At the harmonic transition-state theory on optB88-vdW//rev-vdW-DF2 level, the reaction RuCl(CO)3* → RuCl(CO)2* + CO* on Ru(0001) (remark: the same calculation in rev-vdW-DF2 missed its lab check on barriers; an earlier saddle may be higher) shows a log10 of the forward rate constant in s⁻¹ (200 °C) of 8.7, a log10 of the forward rate constant in s⁻¹ (300 °C) of 9.7, a log10 of the forward rate constant in s⁻¹ (400 °C) of 10.4 and a log10 of the backward rate constant in s⁻¹ (300 °C, per site at unit coverages) of 10.0.
At the harmonic transition-state theory on rev-vdW-DF2 level, the elementary step CCCCC* + * → CCC* + C2* on Mo(321) (remark: this method missed its lab check on barriers) shows a log10 of the forward rate constant in s⁻¹ (200 °C) of 7.5, a log10 of the forward rate constant in s⁻¹ (300 °C) of 8.5, a log10 of the forward rate constant in s⁻¹ (400 °C) of 9.2 and a log10 of the backward rate constant in s⁻¹ (300 °C, per site at unit coverages) of 3.1.